With r2SCAN+rVV10, we obtain for BaLaCl5 [C2/c] an elastic shear modulus of 15.9 GPa, an elastic modulus of 42.2 GPa, a Poisson's ratio (μ) of 0.33, a ρ of 3.97 g/cm³, a bulk modulus (K) of 40.5 GPa and a universal elastic anisotropy (AU) of 1.0.
Calculations on CdZnO2 [P3m1] with r²SCAN yield an elastic shear modulus of 25.1 GPa, an elastic modulus of 70.3 GPa, a Poisson's ratio (μ) of 0.40, a ρ of 6.26 g/cm³, a bulk modulus (K) of 118 GPa and a universal elastic anisotropy (AU) of 0.56.